Relaxed structures from a DFT study of an extra O atom in amorphous Ti47N33O20

They can include metastable forms, forms that only their symmetry keeps from distorting, and reference structures, such as a clean host or a free molecule. Many lattices were held, and may come from another functional. Learned potentials proposed many of the starting structures, and made any amorphous part.

A cell of the glass with one added O atom (40 N, 25 O and 56 Ti atoms), relaxed in r2SCAN:
121
Lattice="10.8884 -0.0926 -0.0465 -0.0935 10.852 -0.0306 -0.0482 -0.0314 11.042" pbc="T T T"
N 8.251 4.548 -0.033
Ti 6.29 4.99 0.226
Ti 8.585 6.57 0.34
Ti 3.528 6.922 0.501
N 2.78 10.284 0.493
Ti 4.232 2.893 0.627
O 4.042 5.12 0.709
Ti 0.739 6.789 0.724
N 1.058 4.741 0.782
N 7.885 8.617 0.773
Ti 0.795 10.414 0.836
Ti 1.193 2.542 0.877
N 9.55 10.654 1.019
N 10.058 2.733 1.075
Ti 4.61 9.816 1.061
Ti 7.558 0.016 1.193
Ti 8.049 3.007 1.328
O 4.838 1.106 1.393
N 6.006 3.547 1.673
O 6.892 6.217 1.827
N 9.931 6.634 1.966
O 4.603 7.936 1.961
Ti 10.373 4.513 2.109
O 2.275 6.883 2.127
N 2.819 2.861 2.176
Ti 2.469 4.744 2.186
Ti 6.617 8.129 2.171
Ti 3.068 0.808 2.327
Ti 9.444 8.902 2.3
N 1.051 0.913 2.389
O 0.587 8.922 2.381
Ti 9.929 1.063 2.594
O 5.973 10.076 2.596
N 7.802 1.358 2.744
Ti 5.888 1.966 2.846
N 8.611 4.33 3.198
Ti 5.882 4.768 3.411
Ti 8.484 6.327 3.404
N 3.039 9.854 3.385
N 0.975 4.792 3.601
Ti 0.565 7.088 3.569
Ti 3.31 8.001 3.605
Ti 1.272 2.481 3.745
N 7.937 8.346 3.68
O 4.34 1.385 3.946
Ti 1.002 10.171 3.886
N 9.729 10.29 3.872
Ti 7.587 10.391 3.899
N 3.98 4.913 4.064
N 10.285 2.371 4.193
Ti 8.232 2.643 4.23
O 6.699 6.119 4.456
Ti 4.588 10.387 4.543
N 6.314 3.171 4.571
Ti 10.223 4.472 4.66
N 9.877 6.475 4.841
Ti 4.323 3.087 4.965
N 4.66 8.294 5.033
Ti 2.299 5.01 5.081
N 2.179 7.096 5.052
Ti 9.456 8.564 5.103
Ti 6.645 7.914 5.189
O 2.312 2.886 5.401
Ti 10.071 0.674 5.516
N 6.342 10.131 5.537
N 0.98 10.264 5.928
N 8.381 1.866 6.103
O 3.886 0.226 6.284
Ti 2.044 1.112 6.292
Ti 3.992 6.865 6.268
O 8.07 7.62 6.375
N 10.588 4.419 6.5
Ti 1.427 8.351 6.544
Ti 6.74 3.016 6.617
N 9.126 10.031 6.571
Ti 9.85 6.222 6.821
Ti 7.516 0.21 6.861
N 4.731 3.021 6.873
O 2.944 5.251 6.993
Ti 4.863 9.53 7.085
O 0.148 1.573 7.208
Ti 9.509 3.066 7.234
N 5.55 6.138 7.28
N 3.325 8.118 7.532
N 7.961 4.27 7.563
N 0.664 6.836 7.59
Ti 4.593 1.401 8.041
Ti 4.588 4.622 8.027
Ti 8.432 8.747 7.98
Ti 10.59 10.383 7.961
N 6.655 1.648 8.177
O 2.509 1.675 8.169
N 6.539 9.46 8.286
Ti 7.07 5.774 8.38
O 8.921 6.838 8.421
Ti 1.992 5.822 8.615
O 1.154 9.302 8.552
O 3.88 10.461 8.813
Ti 0.857 2.45 8.935
N 9.069 -0.088 9.124
N 9.689 2.803 9.182
O 1.121 4.318 9.163
Ti 10.78 7.639 9.17
Ti 2.947 8.789 9.262
N 5.905 4.372 9.415
Ti 7.159 0.322 9.534
Ti 7.647 3.137 9.467
O 4.313 2.075 9.94
Ti 2.772 0.807 10.115
Ti 6.458 8.564 10.126
O 6.826 6.666 10.191
N 2.036 7.111 10.155
O 10.216 6.166 10.348
N 0.818 0.97 10.37
Ti 10.29 4.194 10.528
O 4.454 8.247 10.477
Ti 9.183 9.381 10.535
Ti 9.712 1.314 10.595
N 7.633 1.671 10.922
O 5.912 10.35 10.854
O 0.046 8.672 10.965

A cell of the glass after its guest was taken out (40 N, 24 O and 56 Ti atoms), relaxed in r2SCAN:
120
Lattice="10.8884 -0.0926 -0.0465 -0.0935 10.852 -0.0306 -0.0482 -0.0314 11.042" pbc="T T T"
N 8.229 4.547 -0.001
Ti 6.255 4.984 0.196
Ti 8.56 6.561 0.41
Ti 3.548 6.893 0.368
N 2.759 10.291 0.516
Ti 4.232 2.894 0.672
O 4.039 5.078 0.663
Ti 0.698 6.79 0.707
N 1.039 4.732 0.762
Ti 0.77 10.403 0.841
Ti 1.172 2.535 0.885
N 7.831 8.595 0.858
Ti 4.574 9.835 1.032
N 9.527 10.629 1.035
N 10.043 2.721 1.087
Ti 7.548 -0.02 1.223
Ti 8.046 3.003 1.329
O 4.832 1.075 1.399
N 6.004 3.518 1.674
O 4.592 7.956 1.808
O 6.83 6.194 1.95
N 9.942 6.636 1.982
O 2.302 6.862 2.026
Ti 10.37 4.519 2.108
Ti 2.461 4.746 2.135
N 2.806 2.852 2.183
Ti 3.058 0.796 2.339
Ti 9.415 8.883 2.323
N 1.042 0.895 2.404
Ti 6.574 8.126 2.357
O 0.574 8.898 2.409
Ti 9.933 1.034 2.609
O 5.949 10.069 2.659
N 7.795 1.318 2.772
Ti 5.887 1.922 2.853
N 8.627 4.293 3.196
Ti 5.932 4.717 3.407
Ti 8.5 6.318 3.441
N 2.999 9.813 3.417
Ti 3.369 7.963 3.481
N 1.001 4.8 3.585
Ti 0.553 7.061 3.586
Ti 1.281 2.471 3.751
O 4.352 1.329 3.949
N 7.911 8.285 3.851
Ti 0.991 10.171 3.893
N 9.706 10.265 3.878
N 4.027 4.885 4.045
Ti 7.563 10.334 3.988
N 10.296 2.352 4.209
Ti 8.243 2.616 4.231
N 6.326 3.096 4.573
Ti 10.253 4.456 4.642
O 6.904 5.883 4.638
N 4.906 8.058 4.61
Ti 4.586 10.312 4.564
N 9.897 6.477 4.898
Ti 4.338 3.06 4.962
N 2.197 7.15 4.969
Ti 2.346 5.016 5.052
Ti 9.467 8.554 5.125
O 2.326 2.894 5.402
Ti 10.059 0.656 5.515
Ti 6.588 7.483 5.514
N 6.258 10.311 5.578
N 0.945 10.267 5.932
N 8.412 1.892 6.12
Ti 3.989 7.027 6.144
O 3.833 0.295 6.303
Ti 2.033 1.13 6.306
N 10.674 4.344 6.47
Ti 1.441 8.376 6.542
Ti 6.775 3.066 6.618
N 9.088 9.997 6.555
Ti 9.863 6.106 6.833
Ti 7.524 0.243 6.88
N 4.765 3.129 6.867
O 2.986 5.364 6.935
N 5.674 6.341 7.101
O 0.143 1.557 7.225
Ti 9.536 3.066 7.242
Ti 4.834 9.775 7.3
N 3.33 8.273 7.435
N 8.052 4.366 7.518
N 0.659 6.841 7.563
Ti 4.668 4.822 7.897
Ti 10.556 10.381 7.948
Ti 8.408 8.741 7.977
Ti 4.582 1.547 8.082
O 2.499 1.75 8.185
N 6.67 1.707 8.182
Ti 7.127 5.838 8.349
O 8.896 6.9 8.314
N 6.539 9.457 8.263
O 1.125 9.313 8.539
Ti 1.986 5.812 8.572
O 3.833 10.532 8.874
Ti 0.84 2.453 8.953
N 9.046 -0.094 9.123
N 9.67 2.797 9.197
O 1.112 4.324 9.156
Ti -0.104 7.732 9.196
Ti 2.908 8.812 9.215
N 5.911 4.444 9.341
Ti 7.138 0.334 9.535
Ti 7.641 3.137 9.474
O 4.304 2.104 9.988
Ti 2.758 0.824 10.141
N 2.006 7.099 10.104
O 6.837 6.663 10.219
Ti 6.483 8.548 10.169
O 10.149 6.174 10.318
N 0.799 0.964 10.378
O 4.437 8.261 10.38
Ti 10.268 4.199 10.531
Ti 9.152 9.363 10.545
Ti 9.694 1.303 10.606
N 7.621 1.659 10.934
O 5.908 10.336 10.864
O 0.032 8.661 10.957

A cell of the glass after its guest was taken out (40 N, 24 O and 56 Ti atoms), relaxed in r2SCAN:
120
Lattice="10.8884 -0.0926 -0.0465 -0.0935 10.852 -0.0306 -0.0482 -0.0314 11.042" pbc="T T T"
O 0.067 8.695 0.028
Ti 6.217 4.976 0.399
N 8.372 4.656 0.492
Ti 8.608 6.57 0.494
N 2.798 10.205 0.49
Ti 4.218 2.894 0.605
Ti 3.494 6.961 0.612
N 0.915 4.721 0.743
Ti 0.678 6.721 0.721
O 3.992 5.167 0.822
N 7.995 8.58 0.809
Ti 0.842 10.435 0.842
Ti 1.187 2.573 0.887
N 9.598 10.687 0.898
Ti 7.604 -0.058 1.019
N 10 2.679 0.998
Ti 4.689 9.8 1.007
Ti 7.869 2.868 1.071
O 4.84 1.114 1.362
N 5.968 3.577 1.842
O 6.866 6.245 1.984
Ti 2.365 4.761 2.116
N 9.954 6.669 2.055
O 2.215 6.903 2.146
O 4.581 7.958 2.06
N 2.826 2.904 2.163
Ti 10.175 4.454 2.166
Ti 6.596 8.146 2.237
Ti 9.504 8.939 2.233
Ti 3.098 0.826 2.334
N 1.066 0.94 2.361
O 0.629 8.967 2.401
O 6.089 10.087 2.38
Ti 9.932 1.169 2.456
N 7.803 1.416 2.593
Ti 5.88 1.989 2.906
N 3.075 9.916 3.377
N 8.494 4.528 3.6
N 0.925 4.859 3.601
Ti 6.069 4.888 3.603
Ti 8.496 6.499 3.577
Ti 0.594 7.163 3.57
Ti 1.269 2.527 3.698
Ti 3.376 8.066 3.661
N 8.007 8.483 3.731
Ti 7.716 10.488 3.664
N 9.807 10.41 3.789
O 4.275 1.438 3.949
Ti 1.019 10.226 3.87
N 10.255 2.496 4.061
N 4.089 5.021 4.141
Ti 8.208 2.692 4.207
N 6.276 3.173 4.621
O 6.67 6.451 4.639
Ti 10.187 4.55 4.746
Ti 4.46 10.437 4.699
N 9.943 6.628 4.923
Ti 4.297 3.123 4.951
Ti 2.35 5.081 4.986
N 2.23 7.11 5.033
N 6.351 10.601 4.995
Ti 9.593 8.739 5.081
N 4.633 8.441 5.2
Ti 10.047 0.796 5.444
O 2.27 2.917 5.351
Ti 6.635 8.327 5.36
N 0.961 10.253 5.924
N 8.379 1.973 6.096
Ti 4.128 6.709 6.215
Ti 1.931 1.174 6.29
O 3.826 0.142 6.396
Ti 1.484 8.337 6.5
N 9.181 10.096 6.527
Ti 7.516 0.169 6.56
N 10.233 4.474 6.631
Ti 6.64 2.896 6.666
N 4.588 2.851 6.82
O 2.93 5.189 6.826
Ti 9.895 6.396 6.862
O 0.136 1.592 7.151
N 5.504 5.65 7.204
Ti 4.58 9.293 7.205
Ti 9.463 3.014 7.434
N 6.526 9.202 7.403
N 0.727 6.807 7.642
N 3.367 7.747 7.737
O 8.265 6.742 7.797
Ti 8.409 8.715 7.824
Ti 10.695 10.374 7.826
Ti 4.492 1.248 7.997
N 6.503 1.282 7.983
N 7.711 3.786 8.144
Ti 4.329 4.326 8.06
O 2.477 1.508 8.208
Ti 6.883 5.501 8.466
Ti 2.274 6.157 8.469
O 1.265 9.34 8.523
O 3.941 10.352 8.862
N 9.18 -0.101 9.012
O 2.465 4.294 9.076
Ti 1.324 2.752 9.215
N 10.253 2.956 9.233
Ti 0.222 7.798 9.307
Ti 7.247 0.088 9.354
Ti 2.98 8.721 9.424
Ti 6.505 2.763 9.489
N 5.494 4.487 9.646
O 4.536 1.996 9.888
Ti 2.879 0.735 10.149
O 10.062 6.215 10.231
O 6.944 6.515 10.216
N 1.998 7.13 10.27
N 0.921 1.016 10.41
Ti 9.786 1.337 10.434
Ti 9.239 9.381 10.408
O 4.529 8.169 10.546
Ti 6.543 8.365 10.461
Ti 10.074 4.251 10.629
N 7.635 1.552 10.672
O 5.947 10.252 10.7

A cell of the glass with one added O atom (40 N, 25 O and 56 Ti atoms), relaxed in r2SCAN:
121
Lattice="10.8884 -0.0926 -0.0465 -0.0935 10.852 -0.0306 -0.0482 -0.0314 11.042" pbc="T T T"
O -0.025 8.73 -0.011
N 8.219 4.645 0.24
Ti 6.173 4.997 0.321
Ti 8.549 6.607 0.364
N 2.783 10.244 0.5
Ti 4.261 2.885 0.641
N 0.915 4.729 0.682
Ti 0.618 6.711 0.65
Ti 3.473 7.003 0.653
N 7.898 8.612 0.699
Ti 1.153 2.601 0.85
O 3.997 5.218 0.797
Ti 0.817 10.481 0.802
N 9.561 10.712 0.883
N 9.955 2.712 0.978
Ti 7.85 2.894 1.036
Ti 7.566 -0.036 1.074
Ti 4.657 9.826 1.113
O 4.868 1.098 1.424
N 5.975 3.568 1.822
O 6.87 6.265 1.916
N 9.952 6.678 1.956
N 2.819 2.925 2.119
Ti 2.363 4.794 2.07
O 2.183 6.935 2.11
O 4.616 7.948 2.097
Ti 9.547 8.98 2.123
Ti 10.257 4.448 2.175
Ti 6.671 8.168 2.207
Ti 3.085 0.856 2.337
N 1.05 0.966 2.327
Ti 9.907 1.17 2.425
O 0.647 9.001 2.411
N 7.815 1.408 2.632
O 6.084 10.072 2.56
Ti 5.91 1.977 2.942
Ti 8.551 6.477 3.445
N 8.55 4.521 3.473
Ti 6.042 4.878 3.499
Ti 0.603 7.194 3.528
N 8.139 8.443 3.48
N 3.134 9.958 3.453
Ti 1.303 2.577 3.645
N 0.947 4.907 3.563
Ti 3.466 8.121 3.746
N 9.788 10.434 3.849
O 4.242 1.499 3.948
Ti 1.045 10.284 3.879
Ti 7.678 10.352 3.891
N 10.278 2.543 3.993
N 4.072 5.082 4.044
Ti 8.23 2.729 4.173
N 6.303 3.241 4.593
O 6.81 6.342 4.604
Ti 10.208 4.568 4.725
Ti 4.588 10.493 4.742
Ti 4.307 3.199 4.888
Ti 2.358 5.137 4.941
N 9.945 6.667 4.894
O 6.427 0.44 5.047
N 2.196 7.219 5.026
Ti 9.5 8.752 5.071
O 2.283 3.017 5.308
N 4.782 8.534 5.32
Ti 10.23 0.979 5.352
N 7.754 9.193 5.918
N 0.996 10.426 5.896
N 8.49 1.935 6.035
Ti 6.537 7.47 6.117
Ti 1.991 1.301 6.281
Ti 3.916 6.897 6.278
O 3.914 0.188 6.414
Ti 6.618 2.745 6.562
N 10.199 4.507 6.613
Ti 1.301 8.412 6.581
Ti 7.763 0.183 6.671
N 4.577 2.936 6.776
O 2.85 5.272 6.817
Ti 9.881 6.415 6.814
O 0.157 1.666 7.147
N 5.466 5.947 7.114
N 10.194 8.51 7.075
Ti 9.401 3.058 7.417
Ti 4.557 9.364 7.361
O 8.064 6.76 7.457
N 0.715 6.705 7.726
Ti 10.651 10.419 7.683
N 3.243 7.886 7.795
N 6.433 1.214 7.905
Ti 4.341 4.474 7.904
Ti 8.344 8.721 7.883
Ti 4.449 1.38 8.021
N 7.598 3.764 8.005
O 2.465 1.593 8.221
N 6.288 8.964 8.209
Ti 6.818 5.497 8.408
Ti 2.238 6.172 8.556
O 1.244 9.457 8.564
N 8.892 10.707 8.622
O 3.865 10.45 8.906
O 2.448 4.318 9.051
Ti 1.258 2.8 9.167
N 10.187 2.989 9.194
Ti 0.1 7.929 9.191
Ti 7.11 0.08 9.352
Ti 6.453 2.79 9.445
N 5.434 4.518 9.549
Ti 2.893 8.836 9.503
O 4.543 1.995 9.946
O 6.876 6.564 10.118
Ti 2.845 0.797 10.167
O 10.038 6.205 10.165
Ti 6.423 8.422 10.173
N 1.972 7.185 10.292
N 0.875 1.051 10.381
Ti 9.694 1.323 10.398
Ti 9.136 9.449 10.354
Ti 10.016 4.243 10.613
O 4.461 8.186 10.579
N 7.571 1.563 10.664
O 5.889 10.28 10.792

A cell of the glass after its guest was taken out (40 N, 24 O and 56 Ti atoms), relaxed in r2SCAN:
120
Lattice="10.8884 -0.0926 -0.0465 -0.0935 10.852 -0.0306 -0.0482 -0.0314 11.042" pbc="T T T"
O -0.033 8.731 -0.018
N 8.226 4.645 0.267
Ti 6.171 5.001 0.329
Ti 8.544 6.604 0.396
N 2.78 10.247 0.502
Ti 4.268 2.891 0.628
Ti 0.61 6.715 0.65
Ti 3.461 7 0.65
N 0.905 4.728 0.684
N 7.876 8.616 0.717
Ti 1.16 2.593 0.837
O 3.985 5.213 0.791
Ti 0.816 10.48 0.787
N 9.549 10.712 0.886
N 9.955 2.705 0.972
Ti 7.55 -0.033 1.093
Ti 7.846 2.895 1.05
Ti 4.626 9.834 1.159
O 4.877 1.104 1.425
N 5.974 3.58 1.819
O 6.867 6.274 1.931
N 9.941 6.68 1.968
N 2.828 2.926 2.125
Ti 2.351 4.792 2.061
O 2.172 6.941 2.114
O 4.612 7.943 2.085
Ti 10.243 4.436 2.176
Ti 6.666 8.173 2.238
Ti 9.522 9.002 2.15
Ti 3.086 0.859 2.341
N 1.047 0.967 2.313
Ti 9.903 1.168 2.424
O 0.625 9.003 2.411
N 7.809 1.387 2.642
O 6.022 10.071 2.684
Ti 5.917 1.984 2.942
N 3.116 9.941 3.438
N 8.543 4.516 3.484
Ti 6.047 4.896 3.529
Ti 8.532 6.471 3.47
Ti 0.582 7.195 3.526
N 8.123 8.44 3.509
Ti 1.303 2.577 3.633
N 0.938 4.899 3.558
Ti 3.427 8.088 3.724
Ti 1.044 10.283 3.869
Ti 7.674 10.378 3.913
N 9.791 10.449 3.875
O 4.301 1.451 3.968
N 10.273 2.552 3.974
N 4.068 5.088 4.062
Ti 8.214 2.71 4.181
N 6.295 3.238 4.604
O 6.812 6.332 4.63
Ti 4.651 10.43 4.609
Ti 10.208 4.56 4.723
Ti 4.306 3.189 4.887
Ti 2.346 5.129 4.94
N 9.936 6.672 4.89
N 2.166 7.202 5.025
Ti 9.487 8.775 5.077
O 2.287 3.014 5.294
N 4.772 8.483 5.26
Ti 10.283 1.01 5.358
N 7.74 9.374 5.892
N 1.026 10.43 5.9
N 8.523 1.988 6.04
Ti 3.92 6.874 6.246
Ti 6.501 7.543 6.154
O 4.066 0.163 6.346
Ti 2.033 1.293 6.265
Ti 6.616 2.777 6.569
N 10.235 4.526 6.612
Ti 1.305 8.409 6.575
Ti 7.927 0.288 6.785
N 4.576 2.928 6.774
O 2.847 5.258 6.811
Ti 9.876 6.424 6.802
N 5.461 5.946 7.122
N 10.18 8.524 7.069
O 0.209 1.685 7.167
Ti 4.543 9.332 7.315
Ti 9.402 3.112 7.435
O 8.079 6.762 7.458
N 0.706 6.717 7.722
Ti 10.659 10.434 7.69
N 3.225 7.866 7.762
Ti 8.313 8.738 7.839
N 6.471 1.215 7.893
Ti 4.342 4.467 7.908
Ti 4.488 1.344 7.991
N 7.608 3.794 8.018
O 2.503 1.555 8.204
N 6.267 8.855 8.171
Ti 6.813 5.524 8.415
Ti 2.227 6.16 8.542
O 1.242 9.444 8.563
N 8.883 10.707 8.64
O 3.884 10.429 8.879
O 2.421 4.295 9.032
Ti 1.248 2.761 9.113
N 10.18 2.982 9.2
Ti 0.091 7.93 9.193
Ti 7.087 0.087 9.386
Ti 6.461 2.805 9.452
Ti 2.901 8.816 9.467
N 5.429 4.519 9.552
O 4.557 1.982 9.936
Ti 2.86 0.786 10.148
O 6.884 6.566 10.134
Ti 6.388 8.411 10.141
O 10.023 6.213 10.174
N 1.962 7.177 10.283
N 0.877 1.042 10.364
Ti 9.688 1.313 10.4
Ti 9.113 9.446 10.367
Ti 10.02 4.243 10.612
O 4.449 8.182 10.585
N 7.557 1.559 10.681
O 5.876 10.251 10.815

A cell of the glass after its guest was taken out (40 N, 24 O and 56 Ti atoms), relaxed in r2SCAN:
120
Lattice="10.8884 -0.0926 -0.0465 -0.0935 10.852 -0.0306 -0.0482 -0.0314 11.042" pbc="T T T"
Ti 6.222 5 0.405
N 8.361 4.689 0.472
Ti 8.62 6.617 0.458
N 2.785 10.232 0.479
Ti 4.219 2.927 0.577
Ti 3.478 6.991 0.644
N 0.898 4.752 0.721
Ti 0.641 6.758 0.68
Ti 1.173 2.591 0.85
O 3.975 5.21 0.818
N 7.965 8.605 0.835
Ti 0.821 10.459 0.806
N 9.58 10.692 0.892
N 9.99 2.699 0.964
Ti 7.87 2.886 1.049
Ti 7.58 -0.04 1.05
Ti 4.647 9.822 1.071
O 4.832 1.139 1.365
N 5.971 3.607 1.826
O 6.835 6.28 2.008
N 9.936 6.707 2.035
N 2.832 2.938 2.137
Ti 10.167 4.477 2.146
Ti 2.334 4.789 2.086
O 2.181 6.939 2.141
O 4.565 7.973 2.089
Ti 3.092 0.862 2.334
N 1.06 0.97 2.32
Ti 6.578 8.175 2.286
Ti 9.473 8.998 2.256
Ti 9.925 1.199 2.405
O 0.594 9.007 2.352
O 6.056 10.126 2.474
N 7.798 1.441 2.606
Ti 5.878 2.028 2.878
N 3.087 9.944 3.364
Ti 0.577 7.22 3.547
N 8.501 4.579 3.589
N 0.925 4.891 3.583
Ti 6.108 4.931 3.625
Ti 8.507 6.55 3.588
Ti 1.291 2.568 3.655
Ti 3.35 8.094 3.696
N 7.999 8.534 3.759
Ti 1.034 10.246 3.841
Ti 7.721 10.524 3.761
N 9.808 10.471 3.81
O 4.3 1.456 3.946
N 10.259 2.538 4.012
Ti 8.209 2.742 4.19
N 4.113 5.082 4.172
N 6.291 3.185 4.621
Ti 10.198 4.556 4.731
O 6.707 6.487 4.674
Ti 4.548 10.448 4.671
Ti 4.314 3.162 4.931
N 9.964 6.661 4.922
Ti 2.353 5.122 4.979
N 2.193 7.142 5.062
N 4.649 8.459 5.218
Ti 9.602 8.836 5.158
N 6.414 10.627 5.157
Ti 10.177 0.955 5.349
O 2.291 2.956 5.312
Ti 6.708 8.376 5.429
N 0.923 10.333 5.866
N 8.433 1.914 6.061
Ti 4.127 6.724 6.228
Ti 1.933 1.218 6.262
O 3.866 0.134 6.353
Ti 1.351 8.332 6.538
Ti 6.64 2.777 6.641
N 10.229 4.466 6.611
Ti 7.702 0.116 6.701
N 4.591 2.849 6.795
O 2.933 5.197 6.83
Ti 9.896 6.394 6.833
N 10.162 8.445 7.114
O 0.135 1.595 7.151
Ti 4.585 9.293 7.204
N 5.46 5.691 7.257
Ti 9.428 3.02 7.426
N 6.484 9.135 7.504
N 0.764 6.663 7.701
N 3.356 7.764 7.743
Ti 10.62 10.329 7.672
O 8.243 6.612 7.785
Ti 8.321 8.554 7.945
Ti 4.471 1.239 7.967
N 6.471 1.229 7.97
Ti 4.317 4.297 8.049
N 7.658 3.738 8.107
O 2.483 1.522 8.192
Ti 6.837 5.458 8.492
Ti 2.294 6.129 8.511
O 1.307 9.413 8.507
N 8.911 10.633 8.653
O 3.938 10.354 8.849
O 2.471 4.272 9.074
Ti 1.278 2.733 9.167
N 10.224 2.963 9.203
Ti 0.18 7.893 9.18
Ti 7.17 0.067 9.38
Ti 2.968 8.746 9.411
Ti 6.48 2.735 9.472
N 5.464 4.446 9.67
O 4.528 1.972 9.89
Ti 2.868 0.749 10.123
O 10.063 6.234 10.214
O 6.908 6.528 10.212
N 2.005 7.149 10.267
N 0.902 1.038 10.383
Ti 9.732 1.323 10.416
Ti 9.184 9.426 10.371
Ti 6.499 8.371 10.508
Ti 10.062 4.263 10.605
O 4.49 8.184 10.573
N 7.613 1.545 10.662
O 5.901 10.255 10.757
O 0.007 8.706 10.963

A cell of the glass after its guest was taken out (40 N, 24 O and 56 Ti atoms), relaxed in r2SCAN:
120
Lattice="10.8884 -0.0926 -0.0465 -0.0935 10.852 -0.0306 -0.0482 -0.0314 11.042" pbc="T T T"
N 8.188 4.646 0.21
Ti 6.184 5.01 0.349
Ti 8.55 6.638 0.361
N 2.761 10.261 0.472
Ti 4.245 2.899 0.593
Ti 3.435 7.003 0.635
N 0.906 4.74 0.687
Ti 0.605 6.73 0.651
Ti 1.165 2.596 0.829
O 3.972 5.226 0.798
N 7.922 8.611 0.757
Ti 0.807 10.464 0.804
N 9.558 10.702 0.907
N 9.959 2.718 0.991
Ti 7.554 -0.029 1.095
Ti 7.869 2.908 1.09
Ti 4.61 9.839 1.146
O 4.833 1.153 1.409
N 5.969 3.57 1.805
O 6.827 6.283 1.94
N 9.923 6.683 1.96
N 2.823 2.933 2.122
Ti 2.346 4.797 2.071
O 2.154 6.946 2.114
O 4.554 7.947 2.071
Ti 10.274 4.439 2.186
Ti 9.454 8.979 2.197
Ti 3.079 0.861 2.343
N 1.05 0.97 2.316
Ti 6.532 8.178 2.268
Ti 9.904 1.163 2.44
O 0.591 9.013 2.377
N 7.819 1.396 2.646
O 6.018 10.155 2.574
Ti 5.911 1.963 2.934
N 8.562 4.48 3.415
N 3.127 9.936 3.411
Ti 6.021 4.856 3.478
Ti 8.536 6.427 3.453
Ti 0.566 7.204 3.523
Ti 1.302 2.577 3.638
N 0.944 4.898 3.572
N 8.061 8.427 3.59
Ti 3.422 8.08 3.73
Ti 1.04 10.256 3.863
N 9.796 10.45 3.883
Ti 7.687 10.46 3.898
O 4.295 1.439 3.975
N 10.279 2.545 3.993
N 4.062 5.063 4.064
Ti 8.209 2.71 4.195
N 6.285 3.228 4.6
O 6.846 6.197 4.623
Ti 4.715 10.413 4.551
Ti 10.216 4.542 4.737
Ti 4.303 3.166 4.897
N 9.911 6.65 4.888
Ti 2.35 5.148 4.953
N 2.191 7.191 5.049
Ti 6.634 8.035 5.054
Ti 9.522 8.808 5.108
O 2.288 3.008 5.294
Ti 10.298 1.015 5.378
N 4.735 8.458 5.355
N 7.745 9.445 5.921
N 1.019 10.412 5.901
N 8.527 2.032 6.072
O 4.188 0.098 6.343
Ti 2.009 1.293 6.27
Ti 4.024 6.793 6.323
Ti 1.315 8.404 6.544
Ti 6.608 2.817 6.584
N 10.276 4.528 6.621
Ti 7.966 0.33 6.821
N 4.567 2.876 6.775
O 2.862 5.239 6.821
Ti 9.863 6.424 6.81
N 10.144 8.505 7.082
O 0.227 1.674 7.207
N 5.405 5.763 7.225
Ti 4.655 9.286 7.36
Ti 9.392 3.148 7.455
O 8.147 6.71 7.645
N 0.721 6.724 7.692
Ti 10.638 10.396 7.705
N 3.299 7.82 7.795
Ti 8.199 8.652 7.832
N 6.504 1.264 7.923
Ti 4.512 1.272 7.96
N 7.608 3.818 8.043
Ti 4.284 4.343 8.009
O 2.525 1.554 8.196
N 6.286 9.06 8.393
Ti 6.786 5.526 8.464
Ti 2.229 6.152 8.525
O 1.271 9.423 8.518
N 8.853 10.677 8.625
O 3.863 10.412 8.859
O 2.384 4.278 9.029
Ti 1.212 2.727 9.075
N 10.155 2.977 9.216
Ti 0.091 7.928 9.168
Ti 7.076 0.082 9.403
Ti 6.511 2.794 9.464
Ti 2.914 8.802 9.457
N 5.415 4.464 9.605
O 4.56 1.962 9.913
Ti 2.851 0.799 10.13
O 10.035 6.222 10.17
O 6.812 6.582 10.186
N 1.963 7.168 10.266
Ti 6.425 8.456 10.291
N 0.862 1.041 10.352
Ti 9.676 1.334 10.431
Ti 9.154 9.469 10.358
Ti 10.008 4.247 10.621
O 4.437 8.198 10.589
N 7.569 1.574 10.711
O 5.856 10.317 10.849
O -0.043 8.71 10.973
